At the HSE06-D3(BJ)//r2SCAN+rVV10 level, the reaction O-H* + Zr(NMe2)4 → O-Zr(NMe2)3* + HNMe2 (Zr(NMe2)4 = tetrakis(dimethylamido)zirconium) at a full inhibitor layer of (dimethylamino)trimethylsilane (bound by SiMe3(NMe2) + H* → SiC3H9* + C2H7N; 2.8 per nm²), less one molecule per cell, on amorphous SiO$_{2}$ film surface with an areal OH density of 4.1/nm² (1.45 nm² supercell) (remark: not checked against measurements; one patch of a glass that a learned potential made; the slab has a lower form) shows a ΔE$_{rxn}$ (separated reactants → adsorbed products) of -1.84 eV and a reaction energy including product desorption, relative to the separated reactants of -1.04 eV.
According to harmonic transition-state theory on rev-vdW-DF2, the reaction Ir(cod)* + O* → Ir(cyclo[CCH2CH2CHCHCH2CH2CH])* + OH* on Ir(111) (cod: 1,5-cyclooctadiene) (remark: this method missed its lab check on barriers) has a common logarithm of the rate constant of the forward reaction in s⁻¹ per site, at 200 °C and unit coverages of -0.2, a common logarithm of the rate constant of the forward reaction in s⁻¹ per site, at 300 °C and unit coverages of 2.1, a common logarithm of the rate constant of the forward reaction in s⁻¹ per site, at 400 °C and unit coverages of 3.7 and a log10 of the reverse rate coefficient in s⁻¹ per surface site at 300 °C, for unit coverages of the reacting species of 3.4.
At the B3LYP-D4/C-PCM with no outer waters level, the monocation [Pt(NH$_{3}$)(OH)(H$_{2}$O)$_{2}$]⁺ in water solution (square planar, spin multiplicity 1) shows an O–H distance for the bond involving the most positive hydrogen atom of 0.974 angstrom, a zero-point energy correction of 271.6 kJ/mol and a coordination number of the Pt center of 4.
According to DD-r2SCAN, a Se substitutional on O in monoclinic hafnium(IV) oxide (at the O site with 3 Hf neighbors (average distance 2.08 Å), spin moment 0 μB in the +6 charge state and 1 μB in the +5 charge state, with the +5 charge state in a metastable structure) (remark: it has rearranged away from the named sites; one charge is never the lowest (negative U); an unsure charge correction; such values missed their lab check) has an E(q = +6, R$_{eq}$ of q = +5) − E(q = +6, R$_{eq}$ of q = +6) of 2.23 eV, a S (q = +6, from the q = +5 geometry) of 44, an effective phonon frequency ħΩ for charge state +6 in the +6/+5 configuration coordinate diagram of 48 meV, an E(q = +5, R$_{eq}$ of q = +6) − E(q = +5, R$_{eq}$ of q = +5) of 1.55 eV, a S (q = +5, from the q = +6 geometry) of 60 and an effective phonon frequency ħΩ for charge state +5 in the +6/+5 configuration coordinate diagram of 22 meV.
At the r2SCAN+rVV10 level, the reaction PH3(g) → PH2* + H* (dissociative adsorption) at two neighbouring atoms of a step's edge (bare Si and bare Si) on otherwise H-covered Si(001)-2×1 with unrebonded SB steps (4.73 nm² cell) (remark: this method missed its lab check on barriers; a spin crossing wasn't calculated) shows a surface reaction barrier from the adsorbed reactant, E$_{act}$ of 0.11 eV, an apparent barrier referenced to separated reactants of -0.83 eV and a reverse reaction barrier of 1.62 eV.
According to transition-state theory on r2SCAN+rVV10, the reaction Si-O + H2O → Si-OH + H-O of one molecule with one Si-O bond in amorphous Al$_{2}$SiO$_{5}$ network (at one 1.57 Å bond of the attacked SiO4 unit, selected for low transition-state energy, the leaving O bridging 1 Si and 1 Al at an angle of 147°) (remark: not checked against measurements; a learned potential made the glass; other bonds change too; the search is unsure in glasses with a metal; the attacked bond doesn't fully break; no tunnelling or back reaction) has a log10 of the reaction rate per bond in s⁻¹ at 400 °C, in equilibrium with the gas at 1 bar of 6.8 and a log10 of the reaction rate per bond in s⁻¹ at 900 °C, in equilibrium with the gas at 1 bar of 6.1.
According to r2SCAN+rVV10, O3 adsorbed on W(110), with half a layer of O in threefold hollows (2×1) (coverage 0.88 per nm², reacted: split into 3 × O (on W), 2 O-O bonds opened) has a nonlocal correlation contribution to the adsorption energy (dispersion) of -0.37 eV.
At the rev-vdW-DF2//r2SCAN+rVV10 level, the reaction O-H* + HfCp(NMe2)3 → O-Hf(C5H5)(NMe2)2* + HNMe2 (HfCp(NMe2)3 = (cyclopentadienyl)tris(dimethylamido)hafnium) on Cu$_{2}$O(100) model of the Cu native oxide, with 5.6 bridging OH sites per nm² (1.43 nm² supercell) (remark: not checked against measurements) shows a ΔE$_{rxn}$ (separated reactants → adsorbed products) of -1.43 eV, a reaction energy including product desorption, relative to the separated reactants of -1.33 eV and a desorption energy of the gaseous by-product of 0.11 eV.
At the PBE0-D3(BJ)//ωB97X-D3(BJ) level, dissociative electron ionisation of an isolated HfHF molecule into HfF⁺, atomic hydrogen and 2 outgoing electrons (remark: not checked against measurements) shows a thermochemical threshold at 0 K of 9.77 eV.
At the r2SCAN + T-matrix and Boltzmann transport level, a N substitutional on O in argutite (germanium(IV) oxide) (defects of charge -1 at 1×10²⁰ cm⁻³, no scattering by free electrons or holes, mean over crystal directions) (remark: this method missed its lab check on dopants that give free carriers; the defect's scattering is probably a little low) shows a phonon thermal conductivity at 200 K of 89.4 W/m·K, a phonon thermal conductivity at 400 K of 35.9 W/m·K and a phonon thermal conductivity at 600 K of 22.5 W/m·K.
According to LAK on r2SCAN+rVV10 geometries, 2H-MoSe$_{2}$ (P63/mmc) with a substitutional P_Se density of 6.7×10²⁰ cm⁻³ (2.08% of the Se sublattice) (layered bulk, neutral dopants in a periodic supercell, undoped r2SCAN+rVV10 lattice parameters, without SOC) (remark: not checked against measurements; the sampled k-points may miss some valleys) has a Fermi energy measured down from the top of the valence band in the dopant-free host with as many holes and a uniform neutralizing background of 0.293 eV.
According to a collision-limit estimate on PBE0-D3(BJ), the gas-phase reaction [Ag(NH2)]2 → 2 Ag(NH2) (remark: not checked against measurements) has a log10 of the upper limit to the high-pressure-limit rate constant (s⁻¹) at 200 °C of -1.5, a log10 of the upper limit to the high-pressure-limit rate constant (s⁻¹) at 300 °C of 1.9 and a log10 of the upper limit to the high-pressure-limit rate constant (s⁻¹) at 400 °C of 4.2.
According to r2SCAN+rVV10, SiMe3Cl adsorbed on bare cubic TaN(100), distorted (coverage 0.65 per nm², intact) (remark: the thin slab distorts; the surface is metastable, as it has a lower form; at best metastable, as a reacted form is lower in r2SCAN+rVV10) has a distortion energy of the surface on adsorption of 0.07 eV, an E$_{def}$(adsorbate) of 0.06 eV, an adsorbate-surface interaction energy E$_{int}$ at the adsorbed geometry of -0.96 eV and a nonlocal correlation contribution to the adsorption energy (dispersion) of -0.49 eV.
At the r2SCAN+rVV10 with PBEsol's Born charges and ε∞ level, a (110) superlattice composed of the perovskites SrTiO$_{3}$ and CaZrO$_{3}$ (1 and 1 cation planes in turn, stress-free, space group Ccc2, pseudocubic axes a ≤ b, single domain at 0 K and fixed strain) (remark: this method missed its lab check; the cell is polar, so this may be a frozen ferroelectric's response; omits the quantum motion that keeps real SrTiO3 non-polar) shows an orientationally averaged static dielectric constant of 38.3, an out-of-plane static relative permittivity of 48.5, a static relative permittivity along the a axis of 45.8, a static permittivity in the b direction of 45.8 and an ε$_{c}$(0) of 23.4.
At the HSE06 ΔSCF on r2SCAN+rVV10 geometries level, a Ga atom (in CH5GaN; bonded to N and C, and to 2 N of the surface) of the adsorbed product of the step N-GaMe2* + NH3 → N-GaMe(NH2)* + CH4 (earlier: GaMe3 binds at N-H and loses Me as CH4) on NH$_{2}$/NH-terminated β-Si$_{3}$N$_{4}$(0001) with 6.0 NH$_{2}$ nm⁻² and 6.0 NH nm⁻² (θ = 0.67 nm⁻²) (remark: its lab check passed, but had no case like this; its calibration, in a metal, may not carry over; the product may have lower forms) shows a Ga 2p3/2 core ionization energy (relative to the vacuum level of the surface with no adsorbate, calibrated using one experimental peak) of 1120.75 eV.
According to rev-vdW-DF2, surface decomposition of SiH$_{2}$I* to SiH$_{2}$* + I* on the Si termination of NbSi$_{2}$(10-12) (remark: not checked against measurements; a bond is so stretched that an adsorbate may be little more than its pieces) has an energy of reaction with all species adsorbed separately of -0.51 eV.
According to r²SCAN, Ti-doped polar orthorhombic ZrO$_{2}$ (Pca2₁) with Ti on 6.25% of cation sites (single-domain (001) epitaxial film at 0% in-plane biaxial strain, single Zr$_{30}$Ti$_{2}$O$_{64}$ SQS, 1 ∥ long axis, 3 ∥ polarization defined relative to the fluorite phase) (remark: not checked against measurements) has a d$_{33}$,f along the film normal of -5.44 pm/V.
According to LAK on r2SCAN geometries, an In atom (bonded to 6 O; to 5 O without the defect; 3.42 Å from the defect) at an O vacancy (charge 0; the missing O was bonded to 3 In and 1 Ga; nearest metals Ga at 1.5 Å, In at 1.8 Å, In at 2.4 Å, In at 3.3 Å and Ga at 3.3 Å) in amorphous In-Ga-O with In:Ga = 3:1 (remark: such values missed their lab check, which had only other elements; a learned potential made the glass; the sign means little, as η is near 1) has a ¹¹⁵In quadrupolar coupling constant C_Q of 194 MHz.
According to harmonic transition-state theory on rev-vdW-DF2, the reaction cyclo[CH2CH2CH2CH2CH]* → cyclo[CH2CH2CH2CHCH]* + H* on Si-terminated HfSi(210) (axes b < c < a) (remark: this method missed its lab check on barriers) has a log10(k$_{f}$/s⁻¹) at 200 °C of 10.5, a log10(k$_{f}$/s⁻¹) at 300 °C of 11.0, a log10(k$_{f}$/s⁻¹) at 400 °C of 11.3 and a log10 of the reverse rate coefficient in s⁻¹ per surface site at 300 °C, for unit coverages of the reacting species of 9.4.
According to ωB97M-V//ωB97X-D3(BJ), the gas-phase dissociative ionization e⁻ + Fe(CO)3(SMe2) → Fe(CO)3 + Me2S⁺ + 2 e⁻ (remark: not checked against measurements; a ground state's spin is unsure) has a thermochemical threshold at 0 K of 9.77 eV.
According to RPBE-D3//r2SCAN+rVV10, (3-dimethylaminopropyl)dimethylindium adsorbed on hydroxylated β-Ga2O3(010), with 5.8 terminal OH and 5.8 bridging OH per nm² (molecularly adsorbed at 0.73 per nm²) (remark: not checked against measurements; partly dissociated, with a bond stretched by over 18%; a bond of the surface opens) has a binding energy to the surface (negative if bound) of -1.45 eV.
According to transition-state theory on rev-vdW-DF2//r2SCAN+rVV10 (no better than guessing on published processes), the initial uptake of tetrakis(dimethylamido)hafnium after the inhibitor acetic acid (100 Pa; a full layer wherever it stays) on bare W(110) versus amorphous TiO2 with 4.1 OH per nm² (precursor at 10 Pa) (remark: this method missed its lab check on sticking probabilities; first steps on ideal surfaces, not a film's selectivity; one patch of a glass that a learned potential made; the limits are for a further step that takes 1 s or no time; this approach missed its lab check on selectivity; uptake on TiO2 is rough; uptake on W(110) is rough) has a lower bound on the orders of magnitude by which uptake is faster on W(110) than on TiO$_{2}$ at 150 °C of -28.9, a lower bound on the orders of magnitude by which uptake is faster on W(110) than on TiO$_{2}$ at 250 °C of -23.7, a lower bound on the orders of magnitude by which uptake is faster on W(110) than on TiO$_{2}$ at 350 °C of -20.1, an upper limit of the log10 uptake-rate ratio W(110)/TiO$_{2}$ at 150 °C of -20.2, an upper limit of the log10 uptake-rate ratio W(110)/TiO$_{2}$ at 250 °C of -14.2 and an upper limit of the log10 uptake-rate ratio W(110)/TiO$_{2}$ at 350 °C of -10.0.
At the RPBE//rev-vdW-DF2 level, the reaction cyclo[C(CH2CH3)CH2CH2CHCHCH]* → cyclo[C(CH2CH3)CH2CHCHCHCH]* + H* on Mo(111) shows an energy barrier for the surface reaction from the adsorbed initial state of 0.40 eV and a transition-state energy relative to the gas-phase reactant of -0.35 eV.
According to HSE06 on r2SCAN+rVV10 geometries, an m-ZrO$_{2}$ (110) slab in vacuum (P21/c, 8 cation layers) (1 added O (peroxo) per side per 39 Å² cell) (remark: this method missed its lab check; the k-mesh can miss a band edge) has an ionisation energy I from bulk E$_{v}$ (mean of top and bottom faces) of 7.25 eV.